Calculated properties

compound  symmetry  system  functional  remark  result
In2PSb  P3m1  (11-20) surface, 4.4 Å film  r2SCAN meta-GGA  -  ionization potential 5.43 eV
(11-20)-oriented InGaPAs surface  P3m1  thickness t = 8.1 Å  DFT (PBEsol)  -  surface energy 0.48 J/m²
(001)-oriented eta-AuSn4 surface  Ccce  thickness t = 6.6 Å  DFT (PBE)  -  work function 4.02 eV
PtSeTe  -  neutral tellurium vacancy defect (site 1 of 3) in a sheet, cell size N_atoms = 36  DFT (PBE)  -  height between the outermost atoms 14.30 Å; mean outward shift of the defect site's first shell of neighbours 0.108 Å; largest shift of a host atom 0.187 Å
ScTaC2  R-3m  substitutional oxygen on the carbon site, 1 in every 14 substituted  DFT (PBE)  -  density of states within about 0.4 eV of the Fermi level 0.154 states/eV per atom
RhCu  P-6m2  -  DFT-LDA  doubtful  net magnetic moment 0.10 μB per atom
(001)-oriented rock-salt sodium fluoride surface  Fm-3m  thickness t = 6.8 Å  PET-MAD-S 1.6 (machine-learned potential)  -  surface energy 0.38 J/m²
monoclinic hafnia  P21/c  neutral oxygen vacancy defect (3-fold site), 24-atom supercell, O-rich conditions  DFT (PBE)  -  formation energy 6.49 eV